DFT results

With rev-vdW-DF2, we obtain for cyclo[C(CHC)CH(O)CHCHCHCH] adsorbed on Ru(10-11) (remark: this method missed its lab check) a formation energy relative to CH$_4$(g), H$_2$O(g) and H$_2$(g) of 6.19 eV.
Calculations on adsorbed CHCHO on Ir(111) with r²SCAN+rVV10//rev-vdW-DF2 (remark: the same calculation in rev-vdW-DF2 missed its lab check) yield a formation energy relative to CH$_4$(g), H$_2$O(g) and H$_2$(g) of 2.10 eV.
Calculations on an interstitial O2 molecule in amorphous In-Zn oxide (In:Zn = 5:1) (at a site beside a void where it rests at charge 0 as a triplet O2 molecule, with O bonded to In at 2.64 Å, and O bonded to In at 2.47 Å, Fermi level at the conduction band minimum, against O2 gas) with HSE06 (remark: a learned potential made the glass; not checked against measurements, and a related check on crystals missed; without dispersion; one site in one model; includes a lasting rearrangement of the glass) yield an E$_f$ (q = -2) of 0.49 eV.
Calculations on Mo/N-terminated β-Mo$_2$N(001) with adsorbed Mo(NH)F$_6$ with r²SCAN+rVV10//rev-vdW-DF2 (remark: the same calculation in rev-vdW-DF2 missed its lab check; may include the slab's own magnetism; some starts fell apart, so it may be short-lived) yield a reaction energy to form it from solid molybdenum and gaseous HF, NH$_3$ and H$_2$ of -6.13 eV.
With optB88-vdW//rev-vdW-DF2, we obtain for SiOH on the Mo/Si-terminated (110) surface of tetragonal MoSi$_2$ (remark: the same calculation in rev-vdW-DF2 missed its lab check) a formation energy relative to H$_2$O(g), SiH$_4$(g) and H$_2$(g) of -1.31 eV.
Calculations on adsorbed CH$_2$C on Rh(111) with r²SCAN+rVV10//rev-vdW-DF2 (remark: the same calculation in rev-vdW-DF2 missed its lab check; the slab's lower magnetic state isn't used) yield a formation energy w.r.t. CH$_4$(g) + H$_2$(g) of 1.69 eV.
Calculations on nitrogen incorporated in place of oxygen in an amorphous oxide of In, Ga and Zn in the atomic ratio 1:3:2 (at an O site originally bonded to Ga at 1.82 Å, Ga at 1.83 Å, Zn at 1.99 Å, Fermi level at the conduction band minimum, against ½N2 and ½O2) with r2SCAN (remark: a learned potential made the glass; not checked against measurements, and a related check on crystals missed; a single hole may be bound too weakly; one site in one model) yield an E$_f$ (q = 0) of 4.65 eV.
Calculations on Al(N(CH3)2)(EtCp) adsorbed on Al/Ni-terminated NiAl(110) with rev-vdW-DF2 (remark: this method missed its lab check) yield a reaction energy to form it from solid aluminum and gaseous CH$_4$, NH$_3$ and H$_2$ of 6.39 eV.
Calculations on near-interface oxygen vacancy in a-SiO$_2$/a-InGaZnO$_4$, structural model 2 (0.5 Å into the amorphous InGaZnO4 from interface 1, at a site bonded to 1 In + 1 Si + 1 Zn, Fermi level at the VBM of amorphous InGaZnO4, against O2 molecules) with r2SCAN (remark: one site in one model; includes a wider rearrangement of the stack; not converged with the cell's size; not checked against measurements) yield an E$_f$ (q = +1) of 3.37 eV and an E$_f$ (q = 0) of 5.04 eV.
With r2SCAN, we obtain for fluorine incorporated in place of oxygen in an amorphous oxide of In, Ga and Zn in the atomic ratio 4:1:1 (at an O site originally bonded to In at 2.05 Å, In at 2.18 Å, In at 2.26 Å, In at 2.46 Å, Fermi level at the conduction band minimum, against ½F2 and ½O2) (remark: a learned potential made the glass; not checked against measurements; one site in one model; in a larger cell the conduction band may take its electrons) an E$_f$ (q = -1) of 0.68 eV.
Calculations on one F atom replacing one O atom in amorphous In-Zn oxide (In:Zn atomic ratio 2:1) (at an O site originally bonded to In at 2.07 Å, In at 2.15 Å, In at 2.23 Å, In at 2.52 Å, Fermi level at the conduction band minimum, against ½F2 and ½O2) with HSE06 (remark: a learned potential made the glass; not checked against measurements; one site in one model; the ion has left its site, so it's more like an interstitial near a neutral vacancy) yield an E$_f$ (q = -1) of 0.60 eV.
Calculations on Me-amd adsorbed on Sc/Si-terminated ScSi(010) (axes c < a < b) (Me-amd: N,N'-dimethylacetamidinate) with optB88-vdW//rev-vdW-DF2 (remark: the same calculation in rev-vdW-DF2 missed its lab check; the program warned about an electronic state) yield a formation energy relative to CH$_4$(g), NH$_3$(g) and H$_2$(g) of 1.77 eV.
With r2SCAN, we obtain for interstitial O near the interface of SiO2 on Si(001) under 1.5% biaxial compression (6.0 Å into the amorphous SiO2 from interface 1, bonded to 2 Si at charge 0, bonded to 2 Si at charge -2, Fermi level at the VBM of Si, against O2 molecules) (remark: one site in one model; probably a metastable form; not checked against measurements) an E$_f$ (q = -1) of 1.34 eV.
Calculations on Ta(NH$_2$)Cl$_2$/ε-TaN(10-11) (N-terminated surface) with r²SCAN+rVV10//rev-vdW-DF2 (remark: the same calculation in rev-vdW-DF2 missed its lab check) yield a reaction energy to form it from solid tantalum and gaseous HCl, NH$_3$ and H$_2$ of -5.64 eV.
Calculations on F at an interstitial site in amorphous In-Ga-Zn oxide (In:Ga:Zn = 3:1:1 at. ratio) (at a site where it rests at charge -1 as a fluoride ion, with F bonded to In at 2.15 Å, In at 2.27 Å, Fermi level at the conduction band minimum, against ½F2) with r2SCAN (remark: a learned potential made the glass; not checked against measurements; one site in one model) yield an E$_f$ (q = -1) of -3.19 eV.
With HSE06 (relaxed in HSE06), we obtain for fluorine incorporated in place of oxygen in the amorphous InGaZnO$_4$ network (at an O site originally bonded to Ga at 1.83 Å, Zn at 1.93 Å, Zn at 1.96 Å, Fermi level at the conduction band minimum, against ½F2 and ½O2) (remark: a learned potential made the glass; not checked against measurements; one site in one model) an E$_f$ (q = +1) of -0.82 eV.